Crystal & System & Functional & Height gained by the hydrogen atom after 2.1 fs [Å] & Height gained by the hydrogen atom after 4.93 fs [Å] & Height gained by the hydrogen atom after 9.61 fs [Å] & Height gained by the hydrogen atom after 18.1 fs [Å] & Height gained by the hydrogen atom after 29.1 fs [Å] & Height gained by the hydrogen atom after 40.05 fs [Å] \\
\hline
(100) silicon substrate, originally bare with buckled dimers in a p(2×2) pattern, that has taken up 6.8 × 10¹⁴ HCl/cm² & recoil ejection of H from the surface, H atom 1.87 Å below the topmost atom, with 1 H-Si bond to the surface, 3.861 eV recoil along the outward surface normal, 1.18 nm² cell, 0 K, single trajectory & r2SCAN molecular dynamics & 0.53 & 1.05 & 1.54 & 2.03 & 2.52 & 3.02 \\